Computed values

| formula | system | functional | remark | thermochemical reaction threshold ΔE(0 K) [eV] |
|---|---|---|---|---|
| gas-phase ion-pair formation e⁻ + TiCp(NH2)2 → Ti(NH2)2⁺ + Cp⁻ + e⁻ | - | PBE0-D3(BJ)//ωB97X-D3(BJ) | not checked against measurements | 8.75 |
| dissociative (e,2e) reaction of gas-phase SiH(OH)$_2$ leading to neutral Si(OH)$_2$ and the H⁺ ion | - | PBE0-D3(BJ)//ωB97X-D3(BJ) | not checked against measurements | 15.43 |
| the gas-phase dissociative electron attachment e⁻ + GaMePh → GaPh + CH3⁻ | - | PBE0-D3(BJ)//ωB97X-D3(BJ) | not checked against measurements | 1.51 |
| gas-phase dissociative ionization e⁻ + InF3(SMe2) → InF2(SMe2)⁺ + F + 2 e⁻ | - | ωB97M-V//ωB97X-D3(BJ) | not checked against measurements | 11.95 |
| gas-phase dissociative ionization e⁻ + Sn(NHMe)4 → Sn(NHMe)3 + NHMe⁺ (rearranged) + 2 e⁻ | - | PBE0-D3(BJ)//ωB97X-D3(BJ) | not checked against measurements | 8.61 |
| the gas-phase dissociative electron attachment e⁻ + AuCl(CNMe) → AuCl⁻ + CNMe | CNMe: methyl isocyanide | CCSD(T)//ωB97X-D3(BJ) | not checked against measurements | 0.67 |
| Cl atom elimination from MoCl$_3$(NH$_2$) upon gas-phase electron capture to leave the MoCl$_2$(NH$_2$)⁻ anion | - | r²SCAN-D4//ωB97X-D3(BJ) | not checked against measurements | 2.16 |
| gas-phase ion-pair formation e⁻ + Ru(allyl)Cl(CO)3 → Ru(allyl)(CO)3⁺ + Cl⁻ + e⁻ | - | B2GP-PLYP-D3(BJ)//ωB97X-D3(BJ) | not checked against measurements | 6.81 |
| gas-phase dissociative ionization e⁻ + Mo(MeCp)(CO) → Mo(MeCp) + CO⁺ + 2 e⁻ | - | B2GP-PLYP-D3(BJ)//ωB97X-D3(BJ) | not checked against measurements; a ground state's spin is unsure; spin-contaminated | 16.64 |
| gas-phase ion-pair formation e⁻ + PH(NHMe)2 → P(NHMe)2⁺ + H⁻ + e⁻ | - | r²SCAN-D4//ωB97X-D3(BJ) | not checked against measurements | 8.06 |
| the gas-phase dissociative electron attachment e⁻ + InMePh → InPh + CH3⁻ | - | CCSD(T)//ωB97X-D3(BJ) | not checked against measurements | 0.97 |
| Br atom elimination from ZrCl$_2$Br$_2$ upon gas-phase electron capture to leave the ZrCl$_2$Br⁻ anion | - | B2GP-PLYP-D3(BJ)//ωB97X-D3(BJ) | not checked against measurements; a ground state's spin is unsure | 2.99 |
| the gas-phase dissociative electron attachment e⁻ + InMeEt → InEt + CH3⁻ | - | CCSD(T)//ωB97X-D3(BJ) | not checked against measurements | 1.03 |
| gas-phase dissociative electron attachment e⁻ + Ga(allyl)Me2 → GaMe2⁻ + allyl | - | CCSD(T)//ωB97X-D3(BJ) | not checked against measurements | 1.60 |
| the gas-phase dissociative ionization e⁻ + W(O)Me2 → WMe2 + O⁺ + 2 e⁻ | - | ωB97M-V//ωB97X-D3(BJ) | not checked against measurements; a ground state's spin is unsure | 21.41 |
| the gas-phase dissociative electron attachment e⁻ + TiCl3Br → TiCl2Br⁻ + Cl | - | r²SCAN-D4//ωB97X-D3(BJ) | not checked against measurements | 2.24 |
| the gas-phase dissociative ionization e⁻ + Ir(thd)(CO)2 → Ir(CO)2⁺ + thd + 2 e⁻ | thd: 2,2,6,6-tetramethyl-3,5-heptanedionato | ωB97M-V//ωB97X-D3(BJ) | not checked against measurements; a ground state's spin is unsure | 12.97 |
| the gas-phase dissociative ionization e⁻ + BH3(NMe3) → BH3⁺ + NMe3 + 2 e⁻ | - | CCSD(T)//ωB97X-D3(BJ) | not checked against measurements | 13.56 |
| gas-phase Nb(OH)⁺ production via e⁻ + Nb(OH)$_2$ → Nb(OH)⁺ + OH + 2e⁻ | - | r²SCAN-D4//ωB97X-D3(BJ) | not checked against measurements | 12.03 |
| gas-phase dissociative electron attachment e⁻ + TeCl(SMe) → TeCl + SMe⁻ | - | PBE0-D3(BJ)//ωB97X-D3(BJ) | not checked against measurements | 0.56 |
| gas-phase dissociative electron attachment e⁻ + GaCl3(SMe2) → GaCl2(SMe2) + Cl⁻ | - | r²SCAN-D4//ωB97X-D3(BJ) | not checked against measurements | 0.76 |
| F⁻ + HfFCl⁺ ion-pair channel of gas-phase HfF$_2$Cl under electron impact | - | PBE0-D3(BJ)//ωB97X-D3(BJ) | not checked against measurements | 11.00 |
| gas-phase ion-pair formation e⁻ + Co(MeCp)H → Co(MeCp)⁺ + H⁻ + e⁻ | - | r²SCAN-D4//ωB97X-D3(BJ) | not checked against measurements | 8.91 |
| dissociative (e,2e) reaction of gas-phase AsF$_2$Br leading to neutral AsFBr and the F⁺ ion | - | CCSD(T)//ωB97X-D3(BJ) | not checked against measurements | 22.06 |